PBEsol (partly with r2SCAN force constants) + T-matrix and Boltzmann transport predicts that molybdenum in an interstitial position (Mo_i) in aluminum nitride (charge state 0, defect concentration 1×10²⁰ cm⁻³, orientational average) (remark: the same calculation in r2SCAN missed its lab check; from a small supercell, whose images affect the defect strongly) has a lattice thermal conductivity reduction at 300 K of 64 % and a 300 K thermal resistivity rise due to defects of 5.8 m K/kW.

rev-vdW-DF2 gives the dissociation of adsorbed CH3N(CH3)CCH2 into adsorbed CH3N(CH3)CCH and H on the Al/Ni-terminated NiAl(110) surface (remark: this method missed its lab check) a forward activation barrier from the adsorbed reactant of 0.82 eV.

r2SCAN+rVV10 predicts that a Ge dangling-bond centre with two Ge and one Si neighbours near the interface of SiO2 and relaxed Si0.25Ge0.75(001) (0.5 Å into the Si0.25Ge0.75 from interface 2, total charge 0, reaction: Ge• + H2 → Ge-H + H) (remark: one path at one site in one model; the released atom ends up bonded, not free; the same calculation in HSE06 missed its lab check) has a reverse reaction barrier of 0.91 eV.

r2SCAN ΔSCF on r2SCAN+rVV10 geometries predicts that a C atom (bonded to 3 H and C; one of 5 alike) of gaseous trimethoxo(pentamethylcyclopentadienyl)titanium (Ti(C5Me5)(OMe)3) (one molecule in free space) has a C 1s BE (vs. E_vac, one-point calibration to experiment) of 290.37 eV, a C 1s core-level shift with respect to C bound to 4 H atoms in gaseous CH4 of -0.48 eV, a C 1s binding-energy shift excluding final-state relaxation, relative to C coordinated to 4 H in gaseous CH4 of 0.48 eV and a C 1s final-state shift (screening part only) vs. C bonded to 4 H in CH4(g) of -0.96 eV.

r2SCAN predicts that an In atom (with a share of the trapped electrons; neighbours O at 2.15, 2.22, 2.32 and 2.33 Å; nearest metal In at 2.92 Å; 2.92 Å from the defect) at interstitial H (charge -1; as a hydroxyl; nearest metals In at 2.5 Å, In at 2.7 Å, Zn at 2.7 Å, In at 2.7 Å and In at 2.9 Å) in InGaZnO4 in a low-density amorphous state at 5.53 g/cm³ (remark: not checked against measurements; a learned potential made the glass; metals trap two of the electrons, and in HSE06 such forms are almost never as stable as charge +1; includes a lasting rearrangement of the glass; without the cell's charged background, about 0.2 eV higher per unit of positive charge; with the core hole its sign may differ) has an initial-state In 1s core-level shift (CLS) from the mean In binding energy in the defect-free film of 0.32 eV and an initial-state In 1s core-level binding energy shift relative to the same atom in the defect-free structure of -0.03 eV.

r2SCAN+rVV10 predicts that HfO2:La,Al (Pbcn, cation fractions 3.12% La and 3.12% Al, compensating V_O on 1.56% of O sites) (stress-free, Hf30LaAlO63 SQS supercell, one configuration) has a V per cation of 36.09 Å^3.

optB86b-vdW predicts that a bilayer of WSSe (S-W-Se from the bottom) in AbA CaC stacking (anion positions in capital letters, lowest atomic plane first) (remark: not checked against measurements; sensitive to the choice of valence shells) has an energy relative to AbA BcB stacking of 6.95 meV per unit cell and a spacing of the atomic planes bounding the van der Waals gap of 3.159 Å.

HSE06 on r2SCAN+rVV10 geometries gives wurtzite AlN with Ca on 16.7% of the cation sites and Ti on 16.7% of the cation sites (stress-free, one quasi-random Al32Ca8Ti8N48 cell, uniform polarization reversal through the layered hexagonal structure) a calculated bandgap (at the transition state) of 1.57 eV.

ωB97X-D3(BJ) predicts that gaseous SiCl3(OtBu) (name: (tert-butoxy)trichlorosilane) has a Hirshfeld partial charge on silicon of 0.40 e, a lowest net atomic charge on Cl from Hirshfeld population analysis of -0.11 e, a Hirshfeld charge of the most positive chlorine atom of -0.10 e and an OtBu Hirshfeld charge of -0.08 e.

HSE06 gives an O vacancy near the interface of amorphous HfO2 on amorphous InGaZn4O7 (1.0 Å into the amorphous HfO2 from interface 1, total charge 0, reaction: the O vacancy + H2 → 2 H on its cations) (remark: one path at one site in one model; not checked against measurements) an Ea,fwd of 0.15 eV, a reverse reaction barrier of 1.67 eV and a total-energy change from initial to final state of -1.52 eV.

PBE0-D3(BJ)//ωB97X-D3(BJ) gives the gas-phase dissociative ionization e⁻ + AlCl(NMe2) → Al(NMe2) + Cl⁺ + 2 e⁻ (remark: not checked against measurements) a 0 K thermochemical limit for the reaction of 16.40 eV.

r2SCAN predicts that HfO2 (Pbcn, SG 60) with carbon at 3.12% of cation sites (stress-free, Hf31CO64 SQS supercell, one configuration) (remark: not checked against measurements) has a calculated bandgap (counting any defect levels) of 4.88 eV.

ωB97M-V//ωB97X-D3(BJ) gives gaseous S2F10 (name: disulfur decafluoride) a F(2p) character of the attached electron's orbital at the anion's equilibrium geometry of 48 %, a S(3s) character of the attached electron's orbital at the anion's equilibrium geometry of 34 %, a S(3p) character of the attached electron's orbital at the anion's equilibrium geometry of 14 % and a root-mean-square (RMS) radius of the orbital occupied by the extra electron in the geometry-optimized anion of 1.9 Å.

PBEsol ΔSCF on r2SCAN+rVV10 geometries gives a Si atom (bonded to 3 H and N) of intact adsorbed SiH3(NiPr2) on adsorbate-free Ru (0001) facet (surface coverage 0.99 nm⁻²) (remark: its lab check passed, but had no case like this; at best metastable, as a reacted form is lower; the hole is probably overscreened in this small cell; a charge-transfer final state, so the main line may lie higher) an EB(Si 2p3/2) (EF = 0, calibrated to one experimental line) of 100.88 eV.

rev-vdW-DF2 on r2SCAN+rVV10 geometries gives the reaction B-C + H2 → B-H + H-C of one molecule with one B-C bond in H-containing amorphous SiBCN (8 at.% H, simulated as Si28B24N54C8H10) (at one 1.61 Å bond taken as typical, where the attacked boron bonds to 2 N and 1 C and the departing carbon to 1 B and 3 Si, making angles of 102°, 110° and 132° with the bond) (remark: not checked against measurements; the glass is a bond-switching model; this glass's gap and easiest reactions may be those of defects) a ΔE(free molecule + empty glass → pre-reaction complex) of -0.19 eV.

ωB97M-V//ωB97X-D3(BJ) gives cleavage of the SiF3–NH3 bond in gas-phase SiF3(NH3) (remark: not checked against measurements) a bond dissociation energy at 0 K of 0.46 eV.

r2SCAN-D4//ωB97X-D3(BJ) gives the gas-phase dissociative electron attachment e⁻ + SnMe(NMe2)3 → Sn(NMe2)3⁻ + CH3 (remark: not checked against measurements) a 0 K thermochemical limit for the reaction of 0.12 eV.

r2SCAN+rVV10//rev-vdW-DF2 gives the H-transfer step from adsorbed N(CH3)3 to the Ir(111) surface, N(CH3)3* → CH3N(CH2)CH3* + H* (remark: not checked against measurements) a ΔE of reaction with adsorbates at infinite separation of -0.38 eV.

optB88-vdW//rev-vdW-DF2 predicts that Al(CH3CH(CH2)CH3)* + H* → Al* + CH3CH(CH3)CH3* on Al/Co-terminated CoAl(110) (remark: this method puts whole depositions too far uphill) has a ΔE of reaction with adsorbates at infinite separation of 0.68 eV.

ωB97M-V/SMD//B3LYP-D4 with no outer waters predicts that [CrF4(H2O)2]⁻(aq) (octahedral structure, 2S + 1 = 4) has a highest occupied molecular orbital (HOMO) energy of -9.803 eV, an ε_LUMO (orbital may be diffuse) of 0.754 eV, a continuum solvation energy of -385.2 kJ/mol and a dipole moment (origin at the center of mass) of 12.99 D.

ωB97M-V//ωB97X-D3(BJ) predicts that the gas-phase ion-pair formation e⁻ + NBr3 → NBr2⁺ + Br⁻ + e⁻ (remark: not checked against measurements) has a 0 K thermochemical limit for the reaction of 7.47 eV.

rev-vdW-DF2//r2SCAN+rVV10 predicts that the reaction MoCl5 → MoCl4* + Cl* at a full inhibitor layer of trichloro(propyl)silane (bound by Si(nPr)Cl3 → SiC3H7* + 3 Cl*; 2.0 per nm²), less one molecule per cell, on bare (110) face of molybdenum (cell footprint 1.54 nm²) (remark: not checked against measurements; an unconfirmed saddle; its electronic state is in doubt; the inhibitors move aside, over an unknown barrier; the reference layer relaxed to a lower form) has an activation energy from the adsorbed state of 0.29 eV.

r2SCAN gives migration of the indium interstitial in hafnon (hafnium silicate) (path: the lowest for long-range travel along one line, charge +3) (remark: a rival form or path lies close; not checked against measurements) a migration barrier at a hydrostatic volumetric strain of -1.5% of 0.274 eV, a migration barrier at a hydrostatic volumetric strain of +1.5% of 0.288 eV, an Em at -2% biaxial (001) in-plane strain of 0.736 eV, an activation energy for migration with uniaxial stress along [100] giving -1% strain of 0.394 eV and an activation energy for migration with uniaxial stress along [100] giving +1% strain of 0.158 eV.

rev-vdW-DF2 predicts that the band of the C-H stretch of CH bonded to two C and Hf (5 modes per cell) at the reacting site after the step O-H* + HfCp(NMe2)3 → O-Hf(C5H5)(NMe2)2* + HNMe2 on Q³ α-cristobalite SiO2(101) surface (4.9 SiOH nm⁻²) (cell covering 1.6 square nanometres) (remark: such values missed their lab check in r2SCAN+rVV10; the product may have lower forms) has a harmonic vibrational frequency (intensity-weighted average) of 3145 cm-1.

PBE0-D3(BJ)/SMD//B3LYP-D4 gives the In–O bond-breaking reaction of the In2O3 model cluster In(OH)2(H2O)-OIn(OH)2(H2O) with AcOH in water (extra explicit waters: 3, etchant: 1 M, path: new group binds to the metal first) (remark: this method missed its lab check; the change with temperature is unreliable; the metal has fewer neighbors than in many solids, so may react far more easily than its film; the metal may hold too few waters; ωB97M-V's barriers on metals are below measured ones; forms with a further bridge, which can be much lower, were left out) a log10 of the reaction rate per bond in 1/s from the Eyring equation at 80 °C with 1 M etchant of 7.0.

transition-state theory on PBE0-D3(BJ) predicts that the gas-phase reaction Al(hfac)3 + H2O → Al(OH)(hfac)2 + Hhfac (hfac: hexafluoroacetylacetonato) (remark: not checked against measurements; the saddle lies below the separated products; the barrier from the reactants' complex may be much higher) has a log10(k′/s⁻¹), with k′ the pseudo-first-order rate constant at 100 Pa co-reactant and 200 °C of -6.8, a log10(k′/s⁻¹), with k′ the pseudo-first-order rate constant at 100 Pa co-reactant and 300 °C of -5.1 and a log10(k′/s⁻¹), with k′ the pseudo-first-order rate constant at 100 Pa co-reactant and 400 °C of -3.9.

r2SCAN predicts that the polar o-phase of HfO2 (space group Pca2_1) doped with Ta at 12.5% of cation sites and charge-balanced by vacancies on 3.12% of cation sites (0 GPa, Hf27Ta4O64 quasirandom supercell, single configuration, single domain, 1-axis on the long axis, 3-axis on the polarization vector as defined from cubic fluorite) (remark: not checked against measurements) has a piezoelectric stress constant e33 of -1.37 C/m2, a piezoelectric stress constant e31 of -2.33 C/m2, a piezoelectric stress constant e32 of -1.83 C/m2, a piezoelectric stress constant e15 of -0.29 C/m2 and a piezoelectric stress constant e24 of 0.46 C/m2.

ωB97X-D3(BJ) predicts that gaseous TeCl(SMe)⁻ (doublet, anion of: chloro(methanethiolato)tellurium) has a Hirshfeld partial charge on tellurium of -0.12 e, a Hirshfeld partial charge on chlorine of -0.58 e, a Hirshfeld charge on the methanethiolato ligand of -0.30 e, a Hirshfeld atomic spin population of tellurium of 0.73, a Hirshfeld atomic spin population of chlorine of 0.10 and a Hirshfeld spin population on the methanethiolato ligand of 0.17.

HSE06 predicts that F on O's site next to a vacancy of N in Si2N2O [Cmc21] (charge +1, spin 1/2, about C1 symmetry, nucleus: N with 3 Si at 1.70 to 1.71 Å, 1.7 Å from the atom with the most spin) (remark: this charge is never the stable one) has an isotropic part of the nitrogen-14 hyperfine tensor of 18.2 MHz, a ¹⁴N dipolar HFCC A_dip (A∥ = A_iso + 2A_dip) of 2.21 MHz, a quadrupolar coupling constant CQ for nitrogen-14 of -2.26 MHz, a ηQ of 0.06, a net unpaired spin inside the atomic Voronoi polyhedron of 0.044 electrons and a s-orbital spin population in the atom's PAW sphere of 0.006 electrons.

HISS predicts that an O vacancy with added 2 F near the interface of amorphous Al2O3 on amorphous In3GaZn2O8 (2.6 Å into the amorphous In3GaZn2O8 from interface 1) (remark: one site in one model; shallow levels aren't counted) has a stable charge state across the a-In3GaZn2O8 band gap of 0.00 e.

DD-r2SCAN gives rhodium in an interstitial position (Rh_i) in gallium nitride (spin-polarized, total moment 0 μB at charge state +3 and 1 μB at charge state +2) a triple donor level (2+/3+) above Ev of 1.10 eV and a triple donor level (2+/3+) below Ec of 2.59 eV.

r2SCAN gives a Zn atom (neighbours O at 1.91, 1.94, 1.97 and 2.02 Å; nearest metal Zn at 2.97 Å; 3.43 Å from the defect) at an O vacancy (charge +1; the missing O was bonded to 2 Ga and 1 Zn; nearest metals Ga at 1.6 Å, Zn at 1.8 Å, Ga at 2.1 Å, Zn at 3.4 Å and Zn at 3.4 Å) in amorphous ternary oxide containing gallium and zinc in a mole ratio of 1 to 5 (remark: a learned potential made the glass; this form is never the stable one in HSE06) a s-orbital spin population in the atom's PAW sphere of -0.002 electrons, a p-orbital spin population in the atom's PAW sphere of -0.003 electrons and a d component of the site-projected spin magnetisation (PAW sphere) of 0.002 electrons.